{"formula": "MgO (magnesium monoxide)", "case": "substitutional nickel impurity at the magnesium site, charge -1, spin 1/2, about D2h symmetry, nucleus: O with 5 Mg at 1.98 to 2.08 Å and 1 Ni at 2.26 Å, 2.26 Å from the atom with the most spin, mean of 2 alike", "xc": "HSE06", "principal component of A(¹⁷O) with the smallest absolute value [MHz]": -1.89, "intermediate-magnitude principal value of the ¹⁷O hyperfine tensor [MHz]": -2.10, "¹⁷O HFC principal value Aii (greatest in magnitude) [MHz]": -7.55, "core correction A1c to the ¹⁷O Fermi-contact hyperfine coupling [MHz]": 0.60}
{"formula": "monoclinic zirconium(IV) oxide", "case": "substitutional niobium impurity at the zirconium site adjacent to a substitutional silicon impurity at the zirconium site, charge 0, spin 1/2, about C1 symmetry, nucleus: O with 1 Si at 1.68 Å, 2 Zr at 2.36 to 2.82 Å and 1 Nb at 2.51 Å, 2.51 Å from the atom with the most spin", "xc": "HSE06", "principal component of A(¹⁷O) with the smallest absolute value [MHz]": -0.73, "intermediate-magnitude principal value of the ¹⁷O hyperfine tensor [MHz]": -1.90, "¹⁷O HFC principal value Aii (greatest in magnitude) [MHz]": -5.77, "core correction A1c to the ¹⁷O Fermi-contact hyperfine coupling [MHz]": 0.20}
{"formula": "monoclinic hafnium(IV) oxide", "case": "substitutional silver impurity at the hafnium site, charge +2, spin 1/2, about C1 symmetry, nucleus: O with 1 Ag at 2.02 Å and 2 Hf at 2.16 to 2.22 Å, 2.63 Å from the atom with the most spin", "xc": "HSE06", "principal component of A(¹⁷O) with the smallest absolute value [MHz]": 0.24, "intermediate-magnitude principal value of the ¹⁷O hyperfine tensor [MHz]": -0.96, "¹⁷O HFC principal value Aii (greatest in magnitude) [MHz]": -21.9, "core correction A1c to the ¹⁷O Fermi-contact hyperfine coupling [MHz]": 6.13}
{"formula": "ordered Hf₀.₅Zr₀.₅O₂", "sg": "Pc", "case": "substitutional silicon impurity at the hafnium site adjacent to an oxygen vacancy, polar orthorhombic phase, Hf and Zr in alternate (001) planes, charge -1, spin 1/2, on the O site with 2 Hf and 1 Zr at a mean 2.11 Å, about C1 symmetry, nucleus: O with 1 Si at 1.72 Å and 2 Zr at 2.09 to 2.22 Å, 1.72 Å from the atom with the most spin", "xc": "HSE06", "principal component of A(¹⁷O) with the smallest absolute value [MHz]": -1.79, "intermediate-magnitude principal value of the ¹⁷O hyperfine tensor [MHz]": -3.14, "¹⁷O HFC principal value Aii (greatest in magnitude) [MHz]": -14.9, "core correction A1c to the ¹⁷O Fermi-contact hyperfine coupling [MHz]": 2.87}
{"formula": "zircon-type ZrSiO₄", "case": "substitutional lanthanum impurity at the zirconium site adjacent to an oxygen vacancy, charge -2, spin 1/2, about Cs symmetry, nucleus: O with 1 Si at 1.61 Å, 1 Zr at 2.08 Å and 1 La at 2.60 Å, 4.67 Å from the atom with the most spin", "xc": "HSE06", "principal component of A(¹⁷O) with the smallest absolute value [MHz]": -5.67, "intermediate-magnitude principal value of the ¹⁷O hyperfine tensor [MHz]": -5.74, "¹⁷O HFC principal value Aii (greatest in magnitude) [MHz]": -7.53, "core correction A1c to the ¹⁷O Fermi-contact hyperfine coupling [MHz]": 0.28}
{"formula": "β-gallium sesquioxide", "sg": "C2/m", "case": "substitutional germanium impurity at the gallium site adjacent to a substitutional nitrogen impurity at the oxygen site, charge +1, spin 1/2, on the Ga site with 4 O at a mean 1.84 Å and the O site with 3 Ga at a mean 1.87 Å, about C1 symmetry, nucleus: O with 3 Ga at 1.84 to 1.94 Å, 2.93 Å from the atom with the most spin", "xc": "HSE06", "principal component of A(¹⁷O) with the smallest absolute value [MHz]": 0.37, "intermediate-magnitude principal value of the ¹⁷O hyperfine tensor [MHz]": 0.38, "¹⁷O HFC principal value Aii (greatest in magnitude) [MHz]": -14.4, "core correction A1c to the ¹⁷O Fermi-contact hyperfine coupling [MHz]": 3.95}
{"formula": "α-aluminum(III) oxide", "sg": "R-3c", "case": "substitutional yttrium impurity at the aluminum site adjacent to an aluminum vacancy, charge 0, spin 1/2, about C1 symmetry, nucleus: O with 3 Al at 1.87 to 1.98 Å, with the most spin", "xc": "HSE06", "remark": "a lower, rearranged state exists", "principal component of A(¹⁷O) with the smallest absolute value [MHz]": 70.7, "intermediate-magnitude principal value of the ¹⁷O hyperfine tensor [MHz]": 70.8, "¹⁷O HFC principal value Aii (greatest in magnitude) [MHz]": -305, "core correction A1c to the ¹⁷O Fermi-contact hyperfine coupling [MHz]": 105}
{"formula": "rutile germanium(IV) oxide", "sg": "P4₂/mnm", "case": "substitutional iron impurity at the germanium site, charge -1, spin 5/2, about D2h symmetry, nucleus: O with 2 Ge at 1.83 Å and 1 Fe at 1.99 Å, 1.99 Å from the atom with the most spin, mean of 2 alike", "xc": "HSE06", "principal component of A(¹⁷O) with the smallest absolute value [MHz]": -13.0, "intermediate-magnitude principal value of the ¹⁷O hyperfine tensor [MHz]": -14.7, "¹⁷O HFC principal value Aii (greatest in magnitude) [MHz]": -20.6, "core correction A1c to the ¹⁷O Fermi-contact hyperfine coupling [MHz]": 1.92}
{"formula": "cubic yttrium sesquioxide", "sg": "Ia-3", "case": "substitutional silicon impurity at the yttrium site adjacent to a hydrogen interstitial defect, charge +1, spin 1/2, on the Y site with 6 O at a mean 2.28 Å, about C1 symmetry, nucleus: O with 1 Si at 1.66 Å and 3 Y at 2.37 to 2.68 Å, 1.66 Å from the atom with the most spin", "xc": "HSE06", "remark": "this charge is never the stable one", "principal component of A(¹⁷O) with the smallest absolute value [MHz]": -33.1, "intermediate-magnitude principal value of the ¹⁷O hyperfine tensor [MHz]": -33.5, "¹⁷O HFC principal value Aii (greatest in magnitude) [MHz]": -58.1, "core correction A1c to the ¹⁷O Fermi-contact hyperfine coupling [MHz]": 5.91}
{"formula": "alpha-quartz silicon(IV) oxide", "case": "substitutional germanium impurity at the silicon site adjacent to a substitutional sulfur impurity at the oxygen site, charge -1, spin 1/2, about C1 symmetry, nucleus: O with 2 Si at 1.61 Å, 3.42 Å from the atom with the most spin", "xc": "HSE06", "remark": "a lower, rearranged state exists", "principal component of A(¹⁷O) with the smallest absolute value [MHz]": -7.23, "intermediate-magnitude principal value of the ¹⁷O hyperfine tensor [MHz]": -7.26, "¹⁷O HFC principal value Aii (greatest in magnitude) [MHz]": -9.78, "core correction A1c to the ¹⁷O Fermi-contact hyperfine coupling [MHz]": 0.38}
{"formula": "rutile titanium(IV) oxide", "sg": "P4₂/mnm", "case": "substitutional nickel impurity at the titanium site, charge -1, spin 1/2, about C2h symmetry, nucleus: O with 2 Ti at 1.87 to 2.02 Å and 1 Ni at 1.91 Å, 1.91 Å from the atom with the most spin, mean of 4 alike", "xc": "HSE06", "principal component of A(¹⁷O) with the smallest absolute value [MHz]": -0.65, "intermediate-magnitude principal value of the ¹⁷O hyperfine tensor [MHz]": -12.5, "¹⁷O HFC principal value Aii (greatest in magnitude) [MHz]": -12.6, "core correction A1c to the ¹⁷O Fermi-contact hyperfine coupling [MHz]": -4.96}
{"formula": "zircon-type hafnium(IV) silicate", "case": "antisite silicon on the hafnium sublattice adjacent to a substitutional yttrium impurity at the hafnium site, charge -2, spin 1/2, about C1 symmetry, nucleus: O with 1 Si at 1.59 Å and 1 Hf at 2.08 Å, 2.72 Å from the atom with the most spin", "xc": "HSE06", "principal component of A(¹⁷O) with the smallest absolute value [MHz]": -58.4, "intermediate-magnitude principal value of the ¹⁷O hyperfine tensor [MHz]": -58.4, "¹⁷O HFC principal value Aii (greatest in magnitude) [MHz]": -74.2, "core correction A1c to the ¹⁷O Fermi-contact hyperfine coupling [MHz]": 3.18}
{"formula": "hexagonal lanthanum sesquioxide", "case": "substitutional bismuth impurity at the lanthanum site, charge +1, spin 1/2, about C3v symmetry, nucleus: O with 1 Bi at 2.14 Å and 3 La at 2.42 to 2.43 Å, 2.75 Å from the atom with the most spin", "xc": "HSE06", "remark": "this charge is never the stable one", "principal component of A(¹⁷O) with the smallest absolute value [MHz]": 3.86, "intermediate-magnitude principal value of the ¹⁷O hyperfine tensor [MHz]": 6.19, "¹⁷O HFC principal value Aii (greatest in magnitude) [MHz]": 6.19, "core correction A1c to the ¹⁷O Fermi-contact hyperfine coupling [MHz]": -0.25}
{"formula": "ZnO (zinc monoxide)", "case": "substitutional silver impurity at the zinc site adjacent to a hydrogen interstitial defect, charge +1, spin 1/2, about Cs symmetry, nucleus: O with 3 Zn at 2.01 Å and 1 Ag at 2.17 Å, 2.17 Å from the atom with the most spin", "xc": "HSE06", "remark": "sensitive to the k-mesh", "principal component of A(¹⁷O) with the smallest absolute value [MHz]": -16.1, "intermediate-magnitude principal value of the ¹⁷O hyperfine tensor [MHz]": -16.3, "¹⁷O HFC principal value Aii (greatest in magnitude) [MHz]": -135, "core correction A1c to the ¹⁷O Fermi-contact hyperfine coupling [MHz]": 34.2}
{"formula": "rutile SnO2", "sg": "P42/mnm", "case": "Ir on Sn's site, charge +1, spin 1, about D2h symmetry, nucleus: O with 1 Ir at 1.97 Å and 2 Sn at 2.09 to 2.12 Å, 1.97 Å from the atom with the most spin, mean of 4 alike", "xc": "HSE06", "principal component of A(¹⁷O) with the smallest absolute value [MHz]": 3.57, "intermediate-magnitude principal value of the ¹⁷O hyperfine tensor [MHz]": 4.73, "¹⁷O HFC principal value Aii (greatest in magnitude) [MHz]": -23.9, "core correction A1c to the ¹⁷O Fermi-contact hyperfine coupling [MHz]": 7.12}
{"formula": "bixbyite diindium trioxide", "sg": "Ia-3", "case": "substitutional chromium impurity at the indium site, charge +2, spin 1/2, on the In site with 6 O at a mean 2.19 Å, about C2 symmetry, nucleus: O with 1 Cr at 1.82 Å and 3 In at 2.32 to 2.36 Å, 1.82 Å from the atom with the most spin, mean of 2 alike", "xc": "HSE06", "principal component of A(¹⁷O) with the smallest absolute value [MHz]": 8.12, "intermediate-magnitude principal value of the ¹⁷O hyperfine tensor [MHz]": 9.55, "¹⁷O HFC principal value Aii (greatest in magnitude) [MHz]": -18.0, "core correction A1c to the ¹⁷O Fermi-contact hyperfine coupling [MHz]": 0.89}
{"formula": "InGaZnO₄ (indium gallium zinc oxide)", "sg": "P2/m", "case": "substitutional gold impurity at the gallium site, Ga and Zn ordered in rows, charge -1, spin 1/2, about Cs symmetry, nucleus: O with 1 Ga at 1.82 Å, 2 Zn at 1.92 to 2.12 Å and 1 Au at 2.26 Å, 2.26 Å from the atom with the most spin, mean of 2 alike", "xc": "HSE06", "principal component of A(¹⁷O) with the smallest absolute value [MHz]": -34.0, "intermediate-magnitude principal value of the ¹⁷O hyperfine tensor [MHz]": -34.3, "¹⁷O HFC principal value Aii (greatest in magnitude) [MHz]": -83.0, "core correction A1c to the ¹⁷O Fermi-contact hyperfine coupling [MHz]": 13.2}
{"formula": "tetragonal strontium titanium trioxide", "case": "substitutional osmium impurity at the titanium site, charge -1, spin 1/2, about C4h symmetry, nucleus: O with 2 Ti at 1.92 to 1.99 Å and 2 Sr at 2.66 to 2.71 Å, 4.4 Å from the atom with the most spin, mean of 8 alike", "xc": "HSE06", "remark": "some of the distortion may be the host's own", "principal component of A(¹⁷O) with the smallest absolute value [MHz]": -0.10, "intermediate-magnitude principal value of the ¹⁷O hyperfine tensor [MHz]": -0.12, "¹⁷O HFC principal value Aii (greatest in magnitude) [MHz]": -0.69, "core correction A1c to the ¹⁷O Fermi-contact hyperfine coupling [MHz]": 0.16}